formula  space group  theory  result
NbZnGa  P4/nmm  r2SCAN  zz component of the Nb electric-field-gradient tensor in its principal axis system -1.04 ×10²¹ V/m²; asymmetry parameter of the electric field gradient at Nb 0.00; magnitude of e²qQ/h at the Nb site 8.03 MHz; highest nuclear quadrupole resonance frequency of niobium 1.34 MHz; zz component of the Zn electric-field-gradient tensor in its principal axis system -2.62 ×10²¹ V/m²; asymmetry parameter of the electric field gradient at Zn 0.00
AgIn2Se4  #111  r2SCAN+rVV10  zz component of the Se electric-field-gradient tensor in its principal axis system 6.27 ×10²¹ V/m²; asymmetry parameter of the electric field gradient at Se 0.95
BaMoO4  #11  r2SCAN  zz component of the Ba electric-field-gradient tensor in its principal axis system -10.4 ×10²¹ V/m²; asymmetry parameter of the electric field gradient at Ba 0.47; magnitude of e²qQ/h at the Ba site 59.5 MHz; highest nuclear quadrupole resonance frequency of barium 30.8 MHz; zz component of the Mo electric-field-gradient tensor in its principal axis system -10.9 ×10²¹ V/m²; asymmetry parameter of the electric field gradient at Mo 0.13
Zr3NiIr2Ga3  P-62m  r2SCAN  zz component of the Zr electric-field-gradient tensor in its principal axis system 6.49 ×10²¹ V/m²; asymmetry parameter of the electric field gradient at Zr 0.35; magnitude of e²qQ/h at the Zr site 27.6 MHz; highest nuclear quadrupole resonance frequency of zirconium 8.09 MHz; zz component of the Ni electric-field-gradient tensor in its principal axis system 3.87 ×10²¹ V/m²; asymmetry parameter of the electric field gradient at Ni 0.00
Sr5As2OS  #123  r2SCAN+rVV10  zz component of the As electric-field-gradient tensor in its principal axis system -0.46 ×10²¹ V/m²; asymmetry parameter of the electric field gradient at As 0.00; magnitude of e²qQ/h at the As site 3.48 MHz; highest nuclear quadrupole resonance frequency of arsenic 1.74 MHz; zz component of the O electric-field-gradient tensor in its principal axis system 4.86 ×10²¹ V/m²; asymmetry parameter of the electric field gradient at O 0.00
ZrVRh6  P4/mmm  r2SCAN  zz component of the Zr electric-field-gradient tensor in its principal axis system 0.35 ×10²¹ V/m²; asymmetry parameter of the electric field gradient at Zr 0.00; magnitude of e²qQ/h at the Zr site 1.50 MHz; highest nuclear quadrupole resonance frequency of zirconium 0.449 MHz; zz component of the V electric-field-gradient tensor in its principal axis system -0.31 ×10²¹ V/m²; asymmetry parameter of the electric field gradient at V 0.00
C4H5CdClN2O3  #14  r2SCAN+rVV10  zz component of the Cd electric-field-gradient tensor in its principal axis system -3.73 ×10²¹ V/m²; asymmetry parameter of the electric field gradient at Cd 0.63; zz component of the Cl electric-field-gradient tensor in its principal axis system -5.16 ×10²¹ V/m²; asymmetry parameter of the electric field gradient at Cl 0.67; magnitude of e²qQ/h at the Cl site 10.2 MHz; highest nuclear quadrupole resonance frequency of chlorine 5.46 MHz
CaMnSe2  #164  r2SCAN  zz component of the Ca electric-field-gradient tensor in its principal axis system -1.06 ×10²¹ V/m²; asymmetry parameter of the electric field gradient at Ca 0.01; magnitude of e²qQ/h at the Ca site 1.04 MHz; highest nuclear quadrupole resonance frequency of calcium 0.224 MHz; zz component of the Mn electric-field-gradient tensor in its principal axis system -0.155 ×10²¹ V/m²; asymmetry parameter of the electric field gradient at Mn 0.10